Calculated properties

* TiN in Fm-3m, cleavage through a sheet of B on N sites in the (100) plane, 2.79 B per nm² or 1 per 4 primitive cells of the plane, neutral cell, cut between atomic planes 2.12 Å apart, with Ti and N outermost on both sides: r²SCAN (remark: not checked against measurements) change in the relaxed work of separation per B atom (its segregation energy from the crystal to the new surface, negative if it embrittles) -0.03 eV, relative change in the relaxed work of separation (from the pure crystal's) -0.4 %, relaxed work of separation (both faces together) 2.95 J/m²
* gallium zinc oxide (amorphous, 2 Ga per 1 Zn), O atom (bonded to 2 Ga and 1 Zn; 3.08 Å from the defect) at interstitial H (charge -1; as a hydroxyl; nearest metals Zn at 2.3 Å, Ga at 2.4 Å, Ga at 2.5 Å, Zn at 2.6 Å and Ga at 3.3 Å): r²SCAN (remark: not checked against measurements; a learned potential made the glass; it may ionize in a larger cell; metals trap two of the electrons; without the cell's charged background, about 0.2 eV higher per unit of positive charge; with the core hole its sign may differ) initial-state O 1s binding-energy shift (relative to its element's mean in the defect-free film) 0.23 eV, initial-state O 1s binding-energy shift (relative to the same atom without the defect) 0.10 eV
* 0.25 ML O(hcp)/Ru(0001)-(2×2), O atom (bonded to H and C; donating an H bond to O) of intact adsorbed 2,2,6,6-tetramethyl-3,5-heptanedione (enol), coverage 0.57 × 10¹⁴ cm⁻²: r2SCAN ΔSCF on r2SCAN+rVV10 geometries (remark: not checked against measurements) core-level O 1s binding-energy shift (relative to O bonded to H and C in gaseous Hthd, after adding the adsorbate-free surface's work function) -0.34 eV, initial-state part of the O 1s shift (relative to O bonded to H and C in gaseous Hthd, after adding the adsorbate-free surface's work function) 1.92 eV, final-state (screening) part of the O 1s shift (relative to O bonded to H and C in gaseous Hthd, after adding the adsorbate-free surface's work function) -2.26 eV
* orthorhombic Sb2Se3 in Pnma, interstitial Cr: HSE (remark: a lower state may be missing; a further charge may be stable; this method missed its lab check) highest stable charge 3 e
* NbN (niobium nitride) in P-6m2, No. 187, vacancy-assisted Zr migration, Nb sublattice, paired with V_Nb, rich limits at the elemental references or the onset of spontaneous vacancy formation, other compounds not considered: optB86b-vdW on r2SCAN geometries (remark: the same calculation in r2SCAN missed its lab check; diffusion in real samples may be far faster) activation energy of diffusion with equilibrium vacancies (Nb-rich) 6.45 eV, activation energy of diffusion with equilibrium vacancies (N-rich) 3.78 eV
* Al(C$_{2}$H$_{5}$)(CH$_{3}$)* → Al(CH$_{3}$)* + C$_{2}$H$_{5}$* on aluminum-terminated D0₂₃-phase ZrAl$_{3}$(110): harmonic transition-state theory on rev-vdW-DF2 (remark: this method missed its lab check on barriers) log10 of the forward rate constant in s⁻¹ (200 °C) 12.8, log10 of the forward rate constant in s⁻¹ (300 °C) 12.7, log10 of the forward rate constant in s⁻¹ (400 °C) 12.7, log10 of the backward rate constant in s⁻¹ (300 °C, per site at unit coverages) 10.7
* amorphous In-Zn oxide (In:Zn = 1:2), O atom (neighbours Zn at 1.88 Å (which has 3 O), Zn at 1.99 Å (4 O), Zn at 2.14 Å (4 O), In at 2.20 Å (6 O); 3.05 Å from the defect) at an O vacancy (charge +2; the missing O was bonded to 4 Zn; nearest metals Zn at 2.0 Å, Zn at 2.1 Å, Zn at 2.3 Å, Zn at 2.5 Å and Zn at 3.5 Å): r2SCAN with a full core hole (remark: such values missed their lab check; a learned potential made the glass; includes a lasting rearrangement of the glass) shift of the onset of the O K-edge absorption (relative to the same atom without the defect) -0.52 eV, shift of the centroid of the O K-edge absorption (relative to the same atom without the defect) 0.02 eV
* gallium zinc oxide (amorphous, 1 Ga per 5 Zn), O atom (of those within 4 Å) whose 1s level changes most at an O vacancy (charge +2): HSE06 ΔSCF on r2SCAN geometries (remark: not checked against measurements; a learned potential made the glass; some sites include a lasting rearrangement of the glass) scatter (1σ) of the core-level O 1s binding-energy shift (over 29 sites) 0.49 eV
* Al substituting for W at the (114)[1-10] symmetric tilt grain boundary in C11b WSi2, one solute atom per 0.82 nm²: r²SCAN (remark: not checked against measurements) free-surface segregation energy from a substitutional site in bulk WSi2 (negative if bound) (solute at its most stable site on either fracture surface) -3.55 eV
* NbC (niobium monocarbide) in Fm-3m, No. 225, vacancy-assisted Be migration, on the Nb sublattice, in a pair with one Nb vacancy: PBEsol on r2SCAN geometries (remark: the same calculation in r2SCAN missed its lab check; the ideal crystal is unstable in this method) activation energy of diffusion at a fixed vacancy concentration 3.22 eV
* otherwise clean InP(110), reaction C2H5* → C2H5(g) (desorption of a radical) at a surface In atom, a neighbouring P bears nothing, 1.47 nm² cell: r2SCAN+rVV10 length of the In-C bond before it breaks 2.18 Å
* Ru(CH3)Cl3* → RuCl3* + CH3* on Al/Ru-terminated RuAl(110): harmonic transition-state theory on r2SCAN+rVV10//rev-vdW-DF2 (remark: the same calculation in rev-vdW-DF2 missed its lab check on barriers; the slab's lower magnetic state isn't used) log10 of the forward rate constant in s⁻¹ (200 °C) 5.8, log10 of the forward rate constant in s⁻¹ (300 °C) 7.1, log10 of the forward rate constant in s⁻¹ (400 °C) 8.0, log10 of the backward rate constant in s⁻¹ (300 °C, per site at unit coverages) 9.9
* gaseous GeHCl2, name: dichlorogermyl radical: binary-encounter-Bethe (BEB) theory on G0W0 levels//ωB97X-D3(BJ) (remark: not checked against measurements) electron-impact ionization rate coefficient (Maxwellian electrons, kT = 2 eV) 2.6e-16 m³/s, electron-impact ionization rate coefficient (Maxwellian electrons, kT = 3 eV) 2.3e-15 m³/s, electron-impact ionization rate coefficient (Maxwellian electrons, kT = 5 eV) 1.6e-14 m³/s, electron-impact ionization rate coefficient (Maxwellian electrons, kT = 10 eV) 8e-14 m³/s
* MFM capacitor at 0 V (ferroelectric: Pca21 HfO$_{2}$ (111), both electrodes: Ag (111)), single-domain film of 6 cation layers, sharp interfaces, fcc Ag electrodes strained to the film lattice, P relative to cubic fluorite: HSE06 band edges on the r2SCAN+rVV10 line-up (remark: this method missed its lab check; the electrode is strained by up to 7.0%; an electrode reconstructed) electron barrier (interface that the polarization points away from) 2.32 eV, electron barrier (interface that the polarization points toward) 1.74 eV, hole barrier (interface that the polarization points away from) 3.78 eV, hole barrier (interface that the polarization points toward) 4.36 eV
* Co in P63/mmc, free-standing 1.84 nm thick (11-20) film, 15 atomic layers: GGA-PBEsol (remark: a lower magnetic state may have been missed) density of states at the Fermi level 0.798 states/(eV atom)
* Ta at the Σ3 STGB (boundary plane (111), tilt axis [1-10]) in bcc W, dopant on W site, 2.87 dopant atoms/nm²: PBEsol + spin-orbit coupling + Landauer transport (remark: the same calculation in r2SCAN missed its lab check on pure metals' clean boundaries; the functionals differ widely on the added resistance; may not be converged) specific resistance added to the clean boundary's 0.030 fΩ m², specific resistance 1.47 fΩ m², mean electron reflection probability 53.8 %, Landauer conductance per area 0.3663 ×10¹⁵ S/m²
* TS3 for H2O-mediated Ge-Si bond rupture in Ge(SiH$_{3}$)(OH)F-SiH$_{3}$, a cluster representing SiGe, in aqueous solution, 3 further explicit waters, in pure water, associative path; at this point: 2 H transfers: ωB97M-V/SMD//B3LYP-D4 intrinsic atomic orbital charge on the central Ge 1.37 e, intrinsic atomic orbital charge on the leaving Si -0.07 e
* H diffusion along the Σ13 (510)[001] symmetric tilt grain boundary in bcc Mo: GGA-PBEsol (remark: the same calculation in r2SCAN missed its lab check) migration barrier of the interstitial H (along [001]) 0.40 eV, migration barrier of the interstitial H (along [1-50]) 1.24 eV
* the reaction SiHCl3* → SiHCl2* + Cl* on Si-terminated NiSi2(111) precovered with 5.2 CH2CHCH2 per nm², 1.15 nm² cell: RPBE//rev-vdW-DF2 (remark: the surface itself rearranges; the layer has a lower arrangement that the search missed; the search may have missed a lower arrangement of the layer; the barrier may be too low, as DFT didn't follow the whole path) reverse activation barrier from the separately adsorbed products 1.45 eV
* MFM capacitor of tetragonal (P4mm) PbZr$_{0.5}$Ti$_{0.5}$O$_{3}$ (001) with its Ir-terminated IrAl(001) top and bottom electrodes shorted, 16 cation planes thick, ending in (Zr,Ti)O2 below and PbO above, ordered alloy, CsCl-type IrAl strained to fit the film, abrupt single-domain model, polarized away from the top interface, at the interface that the polarization points away from: r2SCAN+rVV10 (remark: not checked against measurements; the electrode is strained by up to 5.7%) areal density of contacts from the film's O to the electrode's Ir 6.3 per nm², shortest length of contacts from the film's O to the electrode's Ir 2.01 Å, mean length of contacts from the film's O to the electrode's Ir 2.03 Å, areal density of contacts from the film's Pb to the electrode's Ir 6.3 per nm², shortest length of contacts from the film's Pb to the electrode's Ir 2.63 Å, mean length of contacts from the film's Pb to the electrode's Ir 2.63 Å
* baddeleyite-type hafnia, (Ba$_\text{Hf}$ + W$_\text{Hf}$) complex, ground-state configuration in each charge state: DD-r2SCAN (remark: its two charges lie on unlike sites or axes; not checked against measurements) transition level above valence band (-1/-2) 4.39 eV, pressure coefficient of the transition level's height above the valence band (-1/-2) 1 meV/GPa, pressure coefficient of the transition level's depth below the conduction band (-1/-2) 7 meV/GPa
* Si-site vacancy in the interface region of SiO$_{2}$ on a 4H-SiC(11-20) substrate, distance to interface 1: 3.8 Å, within 4H-SiC, site coordination: 4 C: HISS (remark: one site in one model; one charge is only metastable; the same calculation in HSE06 missed its lab check) transition level above valence band of 4H-SiC (-3/-4) 3.93 eV
* OH/Si(111) at 1 ML coverage (one OH on every topmost Si), etch step (*Si)3Si(OH) + HBr(g) → (*Si)3SiBr + H2O(g) (HBr replacing OH), simulation cell of 1.15 nm²: transition-state theory on r2SCAN+rVV10 (remark: this method missed its lab check on barriers; a higher saddle may lie on the way; the saddle covers only a later part of the step) log10 of the rate constant of crossing the barrier in s⁻¹ (from the adsorbed state, 25 °C) 1.6, log10 of the rate constant of crossing the barrier in s⁻¹ (from the adsorbed state, 250 °C) 6.2, log10 of the rate constant of crossing the barrier in s⁻¹ (from the adsorbed state, 600 °C) 8.7
* amorphous In-Ga-Zn oxide (In:Ga:Zn = 4:1:1), Zn atom (bonded to 4 O; 3.39 Å from the defect) at an O vacancy (charge +2; the missing O was bonded to 3 In; nearest metals In at 2.3 Å, In at 2.5 Å, In at 2.8 Å, In at 3.0 Å and In at 3.1 Å): HSE06 on r2SCAN geometries (remark: such values missed their lab check; a learned potential made the glass) quadrupole coupling C_Q of ⁶⁷Zn -26.8 MHz